Computed values

According to PBE, SnAs in I4mm (on the lattice of SnP) has a ρ_0λ within the basal plane of 9.143 10⁻¹⁶ Ω m² and a ρλ product along [001] of 47.53 10⁻¹⁶ Ω m².

At the PBEsol level, Nb2WCN2 in P3m1, No. 156 shows a ρ_0λ within the basal plane of 29.59 10⁻¹⁶ Ω m², a ρλ product along [001] of 91.59 10⁻¹⁶ Ω m², a Poisson's ratio (Voigt–Reuss–Hill average) of 0.228, a longitudinal wave velocity of the polycrystalline aggregate of 7.883 km s⁻¹, a polycrystalline transverse sound velocity of 4.679 km s⁻¹ and a Debye characteristic temperature from elastic data of 703.1 K.

At the PBEsol level, TiGa3 intermetallic in P4/mmm, No. 123 (on the lattice of TiAl3) shows a ρ_0λ within the basal plane of 9.678 10⁻¹⁶ Ω m² and a ρλ product along [001] of 10.90 10⁻¹⁶ Ω m².

At the PBEsol level, TiW2 intermetallic in I4/mmm, No. 139 shows a ρ_0λ within the basal plane of 5.389 10⁻¹⁶ Ω m² and a ρλ product along [001] of 12.00 10⁻¹⁶ Ω m².